Q: What does MACE-MPA-0 (machine-learned potential) give for Zr2Al2C3 [C2/m]?
A: The formation energy from the elements is -0.4 eV atom⁻¹.